{"formula": "hexagonal BaNiO3", "sg": "P63/mmc", "case": "temperature: 300, grain: 50", "xc": "Boltzmann equation in PET-MAD, on a structure that the potential relaxed and DFT didn't", "wave-like tunneling fraction of κL at room temperature from the Boltzmann transport equation with a machine learning potential [%]": 1.00, "four-phonon scattering fraction for heat-carrying phonons at room temperature (BTE, MLIP) [%]": 11.0, "κ-weighted median phonon MFP (MLIP, BTE, 300 K) [nm]": 29.4, "a-axis lattice thermal conductivity at room temperature (BTE, machine-learned potential) [W/m-K]": 3.50, "κph,b (300 K, MLIP + BTE) [W/m-K]": 3.50, "c-axis lattice thermal conductivity at room temperature from the Boltzmann transport equation with a machine-learned potential [W/m-K]": 46.64}